Calculations on Ba2YGaS5 [Cmc21] (-1% biaxial strain in the (010) plane) with DFT (PBEsol) yield a largest S–ligand distance in the first coordination shell of 2.667 angstrom and a strain perpendicular to the (010) plane of 1.260 %.

With r2SCAN meta-GGA, we obtain for monoclinic Cd$_{6}$TeS$_{3}$Se$_{2}$ [#8] ((001) in-plane biaxial strain of +1%) a largest S–ligand distance in the first coordination shell of 2.596 angstrom and a strain perpendicular to the (001) plane of -1.227 %.

Calculations on orthorhombic TlTaS$_{3}$ [#62] (+1.5% uniaxial strain parallel to [100]) with r2SCAN meta-GGA yield a largest S–ligand distance in the first coordination shell of 2.765 angstrom and a mean lateral strain ε$_{lat}$ of -0.532 %.

With DFT (PBE), we obtain for orthorhombic GeBi$_{2}$S$_{2}$Te$_{2}$ [#44] (at 1.5 GPa) a largest S–ligand distance in the first coordination shell of 3.101 angstrom and a volumetric change of -4.664 %.